Calculated properties

Formula & Symmetry & System & Method & Result \\
\hline
monoclinic TiGeTe6 & C2/m & Cu interstitial & r2SCAN+rVV10, against HSE06's band edges & EC − ED 0.04 eV; acceptor ionization energy 0.52 eV; depth of the defect's deepest level from the nearer band edge 0.04 eV \\
AgInS2 & Pna21 & interstitial P & r2SCAN, against HSE06's band edges & EC − ED 0.92 eV; acceptor ionization energy 1.43 eV; depth of the defect's deepest level from the nearer band edge 0.69 eV \\
trigonal ordered Ge0.125Si0.875O2 & P3121 & Be interstitial & r2SCAN, against HSE06's band edges & EC − ED 3.83 eV; depth of the defect's deepest level from the nearer band edge 3.47 eV \\
hexagonal Al5C3N & P63/mmc & Br interstitial & r2SCAN, against HSE06's band edges & EC − ED 0.74 eV; depth of the defect's deepest level from the nearer band edge 0.74 eV \\